At the DD-RSH-CAM level, Ni_Nb in B-Nb2O5 (remark: this charge state isn't settled) shows a nearest-neighbor Ni-O distance (charge state +5) of 1.87 angstrom, a Ni off-site displacement, q = +5 of 0.67 angstrom, a nearest-neighbor Ni-O distance (charge state +3) of 1.87 angstrom, a Ni off-site displacement, q = +3 of 0.92 angstrom, a nearest-neighbor Ni-O distance (charge state +1) of 1.92 angstrom and a Ni off-site displacement, q = +1 of 0.59 angstrom.
At the r2SCAN on HSE06 geometries level, the N_O–Zr_Si complex in low quartz (SiO2) (charge +2, spin 1/2, about C1 symmetry, nucleus: O with 2 Si at 1.58 to 1.64 Å, 2.75 Å from the atom with the most spin) (remark: in a test radical the isotropic part was over 25% off the all-electron value) shows a Fermi contact hyperfine coupling a_iso of ¹⁷O of -5.71 MHz and an anisotropic part b of the ¹⁷O hyperfine interaction (A∥ = a_iso + 2b) of -4.90 MHz.
At the TASK on r2SCAN geometries level, R3m InGaZnO4 with Ta substituted for 6.25% of the Zn atoms (7.7×10²⁰ cm⁻³) (crystal with Ga and Zn in separate layers, periodic array of neutral dopants, at the undoped r2SCAN lattice, site symmetry m, no spin-orbit coupling) (remark: not checked against measurements) shows a ΔE_VBM (doped minus undoped, host cores aligned) of -0.073 eV, an unfolded weight at the valence band edge E_v of 76 %, a Ta character of the VBM of 0.1 %, a conduction-band shift ΔE_c relative to the undoped crystal, aligned at the host cores of -0.144 eV, an unfolded spectral weight of the conduction band minimum of 98 % and a CBM weight on Ta of 0.5 %.
At the G0W0@ωB97X-D3(BJ)//ωB97X-D3(BJ) level, gaseous As(NH2)(NHtBu)2 (name: aminobis(tert-butylamino)arsine) shows an ionisation energy of occupied level 13, counted from the highest, degenerate levels grouped of 15.1 eV, an ionisation energy of occupied level 14, counted from the highest, degenerate levels grouped of 15.4 eV, an ionisation energy of occupied level 15, counted from the highest, degenerate levels grouped of 16.1 eV, an ionisation energy of occupied level 16, counted from the highest, degenerate levels grouped of 16.1 eV, an ionisation energy of occupied level 17, counted from the highest, degenerate levels grouped of 17.8 eV and an ionisation energy of occupied level 18, counted from the highest, degenerate levels grouped of 18.2 eV.